Calculated properties

| Formula | Symmetry | experimental value | Method | Remark | Heat of formation [eV per atom] |
|---|---|---|---|---|---|
| orthorhombic ordered AlSb$_{0.2}$As$_{0.8}$ | Immm | - | r2SCAN | - | -0.2 |
| rhombohedral ordered Sn$_{0.1}$Si$_{0.4}$Ge$_{0.5}$ | R3m | - | r2SCAN | - | 0.1 |
| Sn2Si2CGe3 | Cm | - | HSE06 | - | 0.3 |
| anorpiment (As$_2$S$_3$) | - | As2S3 (amorphous): formation enthalpy = -66.9 kJ/mol (298.15 K) | PET-OMat-S+D3(BJ) (machine-learned potential) | - | -0.2 |
| trigonal InAl$_2$As$_2$Sb | P3m1 | - | SevenNet-0 (machine-learned potential) | - | -0.3 |
| tetragonal NbAu$_6$Ga | P4/mmm | - | LDA | doubtful: it includes the strain energy of another functional's geometry | 0.0 |
| trigonal LiRhSe$_2$ | P$\bar{3}$m1 | - | PET-OMat-S (machine-learned potential) | - | -0.7 |
| trigonal YSc$_2$S$_3$ | P$\bar{3}$m1 | - | HSE06 | - | -2.1 |
| tetragonal Cs$_2$NbOF$_5$ | I4mm | - | PBEsol | - | -3.0 |
| monoclinic In$_2$AlSb$_3$ | Cm | - | HSE06 | doubtful: it includes the strain energy of another functional's geometry | 0.0 |
| triclinic Fe$_8$Ga$_2$AlZn | P$\bar{1}$ | - | r2SCAN | - | -0.1 |
| BaSr2Ga4O9 | R32 | - | vdW-DF-cx | doubtful: it includes the strain energy of another functional's geometry | -2.4 |
| monoclinic ordered Sn$_{0.1}$Ge$_{0.9}$ | Cm | - | LDA | doubtful: it includes the strain energy of another functional's geometry | 0.0 |
| BaAuCd3 | I4mm | - | PET-OMat-S (machine-learned potential) | - | -0.4 |
| hexagonal Zr$_2$Se | P6$_3$/mmc | - | optB88-vdW | - | -0.9 |
| tetragonal Au$_2$PSe$_4$ | I$\bar{4}$2m | - | LDA | doubtful: it includes the strain energy of another functional's geometry | 0.3 |
| trigonal BaOsAsO$_6$ | P312 | - | HSE06 | not the ground state | -1.7 |
| trigonal SnBi$_4$S$_7$ | P$\bar{3}$m1 | - | r2SCAN+rVV10 | - | -0.5 |
| hexagonal ScGaCO | P6$_3$mc | - | MACE-MPA-0 (machine-learned potential) | - | -1.4 |
| monoclinic Na$_3$AgAu$_2$F$_6$ | C2/m | - | PET-MAD-S 1.6 (machine-learned potential) | - | -2.0 |
| tetragonal ordered Rb$_{0.5}$Na$_{0.5}$InSi | P4mm | - | r2SCAN | - | 0.0 |
| Ti5Pt3 | P-4m2 | - | vdW-DF | doubtful: it includes the strain energy of another functional's geometry | -0.8 |
| monoclinic LuSc$_3$Hf$_2$C$_4$ | C2 | - | r2SCAN | - | -0.7 |
| tetragonal Ti$_3$Ir$_2$Pt | P4/mmm | - | r2SCAN | - | -0.9 |